First-principles data

Ag6NbP5N12 (Pc) by r2SCANh => formation enthalpy -0.23 eV/atom
Li2ZnSe2 (Pmm2) by hybrid DFT (HSE06) => calculated band gap 2.73 eV
Ga3AlN4 (Pmn21) by hybrid DFT (HSE06) => volume per atom 12.7 A^3/atom
Bi2Mg3O6 (C2/m) by hybrid DFT (HSE06) => calculated band gap 3.67 eV
Cs2Hf2Te5 (C2/m) by hybrid DFT (HSE06) => calculated band gap 0.58 eV
AgIrO3 (Pmma) by DFT (r2SCAN) => crystallographic density Dx 9.50 g/cc, E_coh 4.30 eV/atom, density of states at the Fermi level 0.533 per eV per atom
PdSbS (Pca21) by r2SCAN+rVV10 => crystallographic density Dx 7.18 g/cc, energy above the convex hull of competing phases 29 meV per atom, E_coh 3.85 eV/atom, density of states at the Fermi level 0.53 per eV per atom
Sr2BeS3 (Pnma), V on Sr's site by r2SCAN, against HSE06's band edges => donor transition level below the conduction band minimum 1.97 eV, energy of the defect's acceptor level (E_VBM = 0) 3.04 eV, depth of the deepest V level 1.32 eV